DFT results

monoclinic HfO2 (space group P21/c), C on O's site next to a vacancy of O, charge +1, spin 1/2, on the O site with 4 Hf at a mean 2.20 Å and the O site with 3 Hf at a mean 2.08 Å, about C1 symmetry, nucleus: O with 4 Hf at 2.13 to 2.31 Å, 2.65 Å from the atom with the most spin | r2SCAN on HSE06 geometries (remark: this charge is never the stable one; the sign means little, as η is near 1) | quadrupole coupling eQVzz/h of ¹⁷O -0.89 MHz
α-quartz silicon dioxide (space group P3221, trigonal), P_Si–F_O center, charge -1, spin 1/2, about C1 symmetry, nucleus: O with 1 Si at 1.60 Å and 1 P at 1.74 Å, 1.74 Å from the atom with the most spin | r2SCAN on HSE06 geometries (remark: this charge is never the stable one) | quadrupole coupling eQVzz/h of ¹⁷O -5.90 MHz | net spin on the atom (in its Voronoi cell) 0.122 electrons
IGZO (space group P2/m, monoclinic), v_Ga–Si_Ga center, Ga and Zn ordered in rows, charge -1, spin 1/2, about C1 symmetry, nucleus: O with 2 Ga at 1.89 to 2.20 Å and 2 Zn at 1.98 to 1.99 Å, 2.55 Å from the atom with the most spin | DD-PBE0 on HSE06 geometries (remark: this charge is never the stable one; the sign means little, as η is near 1) | quadrupole coupling eQVzz/h of ¹⁷O 3.07 MHz
anatase TiO2 (space group I41/amd), N on O's site, charge 0, spin 1/2, about C2v symmetry, nucleus: O with 3 Ti at 1.92 to 1.99 Å, 3.12 Å from the atom with the most spin, mean of 2 alike | hybrid DFT (HSE06) (remark: this charge is never the stable one; the sign means little, as η is near 1) | quadrupole coupling eQVzz/h of ¹⁷O -1.19 MHz | field-gradient asymmetry η 0.97